Simulation summary

shorted metal-ferroelectric-metal structure of Pca2_1 Hf0.5Zr0.5O2(001) with Ti-terminated TiN(111) as top and bottom electrodes, 8 cation planes thick, ordered alloy, rock-salt TiN strained to fit the film, abrupt single-domain model, polarization counted from cubic fluorite, with Sc in place of all the outermost cations and 1/2 O removed for each outermost cation at its top interface by r2SCAN+rVV10 (remark: not checked against measurements; electrons in the film probably pin an interface's barrier) => ΦBn(P↑) − ΦBn(P↓), averaged over both interfaces -0.58 eV